First-principles data

Calculations on Rh-Si divacancy in Rh2Si (Pnma, no. 62) with PBEsol (remark: the same calculation in r2SCAN missed its lab check on diffusion in compounds; a lower path may exist) yield a defect formation energy plus migration barrier along the c axis, stoichiometric crystal at 300 °C of 4.41 eV.